Computed values

formula	space group	system	theory	remark	defect formation energy [eV]
AlLuO6Y2	R-3, no. 148	neutral vacant yttrium site, 30-atom cell, from the pure elements	r2SCAN+D3(BJ)-ATM	-	12.95
Ti3AuAl2	P4/mmm	neutral Al-on-Au antisite, 24-atom cell, from the pure elements	PET-MAD-S 1.6 (machine-learned potential)	-	-0.45
CsH4AlO2F4	C2/c	neutral H interstitial, 24-atom cell, from the pure elements	PBEsol	-	2.50
Al3CoCuHf3Rh	P-6, no. 174	neutral rhodium on the aluminum site, 27-atom cell, from the pure elements	PBEsol	-	0.14
ordered Sn0.5Si1.5GeC	C2, no. 5	neutral vacant silicon site (site 2 of 2), 32-atom cell, from the pure elements	HSE06	doubtful: it includes the strain energy of another functional's geometry	3.57
Ba2Sb3Sn2	P-1, no. 2	neutral tin on the antimony site (site 2 of 3), 28-atom cell, from the pure elements	rMS-RPBEl	doubtful: it includes the strain energy of another functional's geometry	0.16
AsLa2Se	I41/amd, no. 141	neutral vacant lanthanum site, 32-atom cell, from the pure elements	r2SCAN+SOC	doubtful: it includes the strain energy of another functional's geometry	3.44
ordered PbS0.75Te0.25	Pm, no. 6	neutral tellurium self-interstitial, 32-atom cell, from the pure elements	HSE06	doubtful: it includes the strain energy of another functional's geometry	1.87
InNi9Sn2	P4/mmm, no. 123	neutral vacant tin site, 48-atom cell, from the pure elements	SOGGA	doubtful: it includes the strain energy of another functional's geometry	4.21
Al6Ba5	P-6m2, no. 187	neutral barium self-interstitial, 33-atom cell, Al-rich	PET-MAD-S 1.6 (machine-learned potential)	-	2.49
ordered InP0.125As0.75Sb0.125	Fmm2, no. 42	neutral antimony on the arsenic site (site 2 of 2), 32-atom cell, from the pure elements	PBEsol	-	0.39
Hf7C3	R-3m	neutral C vacancy (site 2 of 2), 30-atom cell, Hf-rich	r2SCAN	-	0.43